DFT results

PET-OMat-S (machine-learned potential) predicts that PdNiPt<sub>2</sub>Ge<sub>2</sub> (P-4m2, no. 115) has an energy of mixing from PtNiGe and PtPdGe in the P4/nmm structure of 14.87 meV/atom.